Compound; Symmetry; Method; Result
Hf3Co4Ga; P4/mmm; PBEsol+SOC; "density of states within about 0.2 eV of the Fermi level 0.832 states/eV per atom; largest spin moment on one atom 0.421 μB; largest orbital moment on one atom, in size 0.028 μB"
GePt2S4Se2; P3m1; r²SCAN+rVV10; volume 20.3 Å³ per atom